Simulation summary

According to PBEsol, ZnMgO$_2$ (#166) (+0.8% uniaxial strain along [1-100]) has a c lattice constant of 14.59 angstrom, a calculated density of 5.280 g cm⁻³, a mean nearest-neighbor separation of 2.109 angstrom, a shortest bond length from O to its first coordination sphere of 2.101 angstrom, a longest center-to-vertex distance in the O coordination polyhedron of 2.156 angstrom and a mean strain normal to the load axis of -0.209 %.